Crystal	Space group	System	Theory	Remark	Result
bare Cu2O(111)	-	ordered monolayer of the phosphonic acid C12H11O3P (R-PO(OH)2 → RPO3H* + H*, R = biphenyl-4-yl, H* on a surface anion), 3.23 molecules per nm², 1 per cell	rev-vdW-DF2	this kind of calculation missed its lab check; a non-stoichiometric surface may be more stable; includes a rearrangement of the surface	monolayer thickness (from the uncoated surface's top atom to the molecules', not counting H) 8.9 Å
amorphous ZrO₂ capacitor with TiN(001) electrodes and 5.2 excess O atoms per nm²	-	O atom (bonded to 3 Zr at 2.08 to 2.22 Å; 4.0 Å into the amorphous ZrO2 from the electrode's outer plane) in a stack	LAK ΔSCF on r2SCAN geometries	atoms' shifts narrowly missed their lab check; one small model of the interface; the oxide's binding energies are probably too high	core-level O 1s binding energy (from the Fermi level, calibrated to one measured line) 529.68 eV
amorphous InGaZnO₄	-	Ga atom (neighbours O at 1.84, 1.84 and 1.94 Å; H at 1.54 Å; nearest metal Ga at 3.04 Å; 1.54 Å from the defect) at an O vacancy holding two H (charge 0; as two H on metals; the missing O was bonded to 2 In and 1 Ga; nearest metals In at 2.0 Å, Ga at 2.0 Å, In at 2.9 Å, Ga at 3.6 Å and Ga at 3.9 Å)	DFT (r2SCAN)	such values missed their lab check; a learned potential made the glass; includes a lasting rearrangement of the glass	quadrupole coupling C_Q of ⁷¹Ga -25.9 MHz; field-gradient asymmetry η 0.53
HZO	Pc	Hf-site Ge, polar orthorhombic phase, Hf and Zr in alternate (001) planes, charge -1, spin 1/2, about C1 symmetry, nucleus: O with 1 Ge at 1.86 Å, 1 Hf at 2.14 Å and 1 Zr at 2.20 Å, 1.86 Å from the atom with the most spin	hybrid DFT (HSE06)	this charge is never the stable one	principal ¹⁷O hyperfine value (smallest in size) -56.1 MHz; principal ¹⁷O hyperfine value (middle in size) -56.3 MHz; principal ¹⁷O hyperfine value (largest in size) -107 MHz; core-polarization part of the isotropic ¹⁷O hyperfine coupling 13.0 MHz
amorphous indium gallium zinc oxide with an atomic ratio of In:Ga:Zn = 1:3:2	-	O atom (bonded to 1 In, 2 Ga and 1 Zn at 1.94 to 2.09 Å), defect-free quenched configuration #7	LAK on r2SCAN geometries	such values missed their lab check; a learned potential made the glass	quadrupole coupling C_Q of ¹⁷O 1.47 MHz
niobium and nitrogen co-doped monoclinic Hf₀.₅Zr₀.₅O₂ (P21/c) with cation-site and anion-site dopant fractions of 6.25% and 3.12% respectively	-	stress-free, Hf₁₅Zr₁₅Nb₂O₆₂N₂ SQS supercell, one configuration	r2SCAN+rVV10	not checked against measurements	shortest edge of the pseudocubic cell 5.106 Å; middle edge of the pseudocubic cell 5.190 Å; longest edge of the pseudocubic cell 5.289 Å
isolated neutral Ni–Br diatomic system	-	lowest state found, referenced to the free atoms	scalar-relativistic Hartree-Fock	not checked against measurements	interaction energy (2 Å apart) -0.981 eV
the gas-phase reaction WOF4(NMe3) → WOF4 + NMe3	-	-	a collision-limit estimate on r2SCAN-D4//PBE0-D3(BJ)	not checked against measurements	log10 of an upper bound on the high-pressure rate constant in s⁻¹ (200 °C) 6.6; log10 of an upper bound on the high-pressure rate constant in s⁻¹ (300 °C) 8.6; log10 of an upper bound on the high-pressure rate constant in s⁻¹ (400 °C) 10.0